First-principles data

We ran r2SCAN on an O vacancy near the interface of amorphous Y2O3 on amorphous SiO2 (3.0 Å into the amorphous SiO2 from interface 1, at a site bonded to 2 Si) (remark: one site in one model; a metastable level in HSE06; a nearby site is lower; a lower state of another sort isn't counted; includes a wider rearrangement of the stack; not converged with the cell's size; the same calculation in HSE06 missed its lab check) and found that its Fermi level above the amorphous Y2O3 VBM at which charge states +2 and +1 have equal formation energy is 2.47 eV.